At the PBEsol level, Si on the As site (Si_{As}) in Cu3AsS4 (P-43m, No. 215) (1-in-4 replacement) shows a N(E) within ~0.4 eV of E_F of 0.418 states/eV per atom.
At the PET-OMat-S (machine-learned potential) level, Ti5NbCo4 (P4/mmm, No. 123) shows a bulk modulus of 149 GPa.
At the SCAN+rVV10 level, MnPtS4 (P2/m, No. 10) shows a formation energy per atom of -0.69 eV atom⁻¹.
According to BEEF-vdW, a neutral Ga interstitial in In2Ga5As6Sb (Cm) (42-atom cell, from the pure elements) (remark: doubtful: it includes the strain energy of another functional's geometry) has a formation energy E_f of 2.27 eV.
According to HSE06, Ba2HfS2Se2 (001) (I4/mmm, No. 139) (16.2 Å thick film) has a specific surface energy of 0.27 J/m².
According to PBEsol, Sr on the Y site (Sr_{Y}) in YScAl2N4 (R3m, No. 160) (1-in-4 replacement) has a ΔE_sub of 3.86 eV.
At the r2SCAN level, a neutral missing O atom (v_{O}) in hexagonal LaH3O3 (relative to the pure elements, supercell of 28 atoms) shows a formation energy E_f of 4.06 eV.
At the HSE06 level, CsBr (10-10) (P63/mmc, No. 194) (12.9 Å thick film) shows an avg. NN distance r_NN of 3.573 Å, a slab thickness d between the centres of the outermost atoms of 10.93 Å and a separation of the closest pair of atoms of 3.513 Å.
At the r2SCAN level, a neutral missing Au atom (v_{Au}) (next to 6 Au, 2 Ga and 4 Y) in Y3Au7Ga4 (P-1, No. 2) (relative to the pure elements, supercell of 28 atoms) (remark: doubtful: a label or description may not fit the structure that was computed) shows a formation energy E_f of 0.80 eV.
At the rVV10 level, WSnS2Te2 (P1, No. 1) shows a N(E) within ~0.4 eV of E_F of 0.406 states/eV per atom.
According to r2SCAN, a neutral Sn-on-Te antisite (Sn_{Te}) (7-fold site) in PdSnTe4 (P2/m, No. 10) (relative to the pure elements, supercell of 24 atoms) has a formation energy E_f of 0.01 eV.
At the r2SCAN level, Sc2Ni3Zn (10-10) (P63/mmc, No. 194) (12.9 Å thick film) shows a specific surface energy of 1.87 J/m².
According to r2SCAN+SOC, VTaCSi (P-3m1, No. 164) has a N(E) within ~0.4 eV of E_F of 0.404 states/eV per atom.
According to HSE06, the (110) surface of CaBi2O4 (C2/m) (13.3 Å film) has a calculated band-gap energy of 3.16 eV.
At the HSE06 level, the (100) surface of Cu2AlBS4 (I-4) (10.1 Å film) shows a calculated band-gap energy of 1.77 eV.
According to r2SCAN, S substituting for Se (5-fold site) in CaY6Se8 (Fm-3m) (12.5% S) has a N(E) within ~0.4 eV of E_F of 0.256 states/eV per atom.